First-principles data

Crystal	Symmetry	Case	Theory	Remark	Result
monoclinic ZnGaInO<sub>4</sub>	No. 10	(Vac<sub>Ga</sub>–H<sub>i</sub>) defect complex, Ga and Zn arranged in rows, defect charge -1, total spin 1/2, approximate point group C1	HSE06	this charge is never the stable one	net spin on all the Ga atoms -0.01 electrons; net spin on all the H atoms 0.00 electrons; net spin on all the In atoms 0.00 electrons; net spin on all the O atoms 0.99 electrons; net spin on all the Zn atoms 0.02 electrons
diamond-cubic Ge	Fd-3m	Fe on Ge's site	HSE06	-	distance from the Fe atom to its nearest neighbour, Ge (charge 0) 2.42 Å; displacement of the Fe atom from the lattice site (charge 0) 0.09 Å; distance from the Fe atom to its nearest neighbour, Ge (charge -1) 2.39 Å; displacement of the Fe atom from the lattice site (charge -1) 0.07 Å; distance from the Fe atom to its nearest neighbour, Ge (charge -2) 2.39 Å; displacement of the Fe atom from the lattice site (charge -2) 0.08 Å
tetragonal Mg<sub>4</sub>BaGe<sub>3</sub>	No. 123	after r2SCAN structural relaxation	HSE06	its Fermi surface is small, so slight doping could change this greatly	product ρλ of resistivity and mean free path (constant mean free path, along a) 219 ×10⁻¹⁶ Ω m²; product ρλ of resistivity and mean free path (constant mean free path, along c) 256 ×10⁻¹⁶ Ω m²; product ρλ of resistivity and mean free path (constant mean free path, from the conductivity's mean over directions) 230 ×10⁻¹⁶ Ω m²
bixbyite In2O3	Ia-3	F on O's site next to interstitial F, charge +1, spin 1/2, about C1 symmetry, nucleus: In with 5 O at 2.10 to 2.23 Å and 1 F at 2.16 Å, 2.23 Å from the atom with the most spin	DD-PBE0 on HSE06 geometries	-	quadrupole coupling eQVzz/h of ¹¹⁵In 243 MHz; net spin on the atom (in its Voronoi cell) 0.001 electrons
O interstitial near the amorphous SiO<sub>2</sub>/amorphous InGaZnO<sub>4</sub> interface	-	d = 3.0 Å from interface 2 into a-InGaZnO<sub>4</sub>, first shell: 1 In / 1 O (charge +1), 3 In (charge -2)	HSE06	one site in one model; this method missed its lab check	isotropic O-17 hyperfine coupling of the atom with the most spin (charge state +1) -54.1 MHz
neutral aqueous hydrolysis of Sn(OH)<sub>3</sub>–OSn(OH)<sub>3</sub> (a cluster mimicking SnO<sub>2</sub>) at the Sn–O bond	-	1 further explicit water, in pure water, hydrolysis	PBE0-D3(BJ)/SMD//B3LYP-D4	this method missed its lab check; the metal has fewer neighbors than in many solids, so may react far more easily than its film; the metal may hold too few waters; ωB97M-V's barriers on metals are below measured ones; forms with a further bridge, which can be much lower, were left out	Gibbs energy barrier at 25 °C (largest rise from the reactants or any minimum reached first) 27.4 kJ/mol; log10 of the Eyring rate per bond in s⁻¹ (25 °C, in pure water) 8.0
corundum (Al<sub>2</sub>O<sub>3</sub>)	-	(Si<sub>Al</sub>–H<sub>i</sub>) defect complex, ground-state structure at each charge state q	HSE06	the pair may not be bound; not checked against measurements	relaxation volume (charge +2, Fermi level at the valence band top) 1.4 Å³; relaxation volume (charge +2, Fermi level at the conduction band bottom) 17.8 Å³; slope of the formation energy with tensile biaxial strain in the (001) plane (charge +2, Fermi level at the valence band top) 148 meV/%; slope of the formation energy with tensile strain under uniaxial stress along [100] (charge +2, Fermi level at the valence band top, minimum over orientations) 22 meV/%; slope of the formation energy with tensile strain under uniaxial stress along [100] (charge +2, Fermi level at the valence band top, maximum over orientations) 71 meV/%
a free-standing (101) film of 4 cation layers cut from tetragonal (P42/nmc) Hf0.5Zr0.5O2	-	indexed on a 3.6 × 3.6 × 5.2 Å cell, Hf and Zr in alternate planes, bare	r²SCAN+rVV10	not checked against measurements	mean cation Bader charge in cation layer 1 (counted from the face with the higher vacuum level) 2.67 e; mean cation Bader charge in cation layer 2 (counted from the face with the higher vacuum level) 2.69 e; mean cation Bader charge in cation layer 3 (counted from the face with the higher vacuum level) 2.69 e; mean cation Bader charge in cation layer 4 (counted from the face with the higher vacuum level) 2.67 e
reaction RuO(cymene)* → Ru(cymene)* + O* on Ru(0001)	-	cymene: p-cymene	rev-vdW-DF2	this method missed its lab check	activation barrier from the adsorbed reactant 0.15 eV
initially bare W(110), after adsorbing 3.5 O per nm²	-	reaction 1/2 O2(g) → O(surface), 0.85 nm² cell	RPBE//r²SCAN+rVV10	r2SCAN+rVV10 missed its lab check	mean reaction energy (from zero up to this coverage) -3.88 eV; mean reaction energy (from 1.2 per nm² up to this coverage) -3.92 eV
amorphous HfO<sub>2</sub> film surface with an areal OH density of 6.7/nm²	-	reaction Hf(NMe2)4 → HfC8H24N4(H)* (in which the surface's O-H bond parts, with what it took from the surface in brackets; Hf(NMe2)4 = tetrakis(dimethylamido)hafnium) at a full inhibitor layer of methoxytrimethylsilane (bound by SiMe3(OMe) + H* → SiC3H9* + CH4O; 2.5 per nm²), 1.19 nm² of surface per supercell	ωB97M-V//r²SCAN+rVV10	not checked against measurements; an unconfirmed saddle; one patch of a glass that a learned potential made	transition-state energy (relative to the separated reactants) -0.62 eV; activation barrier (from the adsorbed state) 0.43 eV; shift of the transition-state energy by the inhibitor (inhibited less uninhibited surface, each at its best site) 2.02 eV
Si(100)-(2×1), with one OH and one H on each dimer, and every OH on the same side of the row	-	C atom (in C5H8O2; bonded to H and 2 C) of reacted acetylacetone (enol) (inserted into a surface Si-Si bond), coverage 0.85 per nm²	PBEsol ΔSCF on r²SCAN+rVV10 geometries	other products may be lower	core-level C 1s binding energy (from the vacuum level of the adsorbate-free surface, calibrated to one measured line) 288.68 eV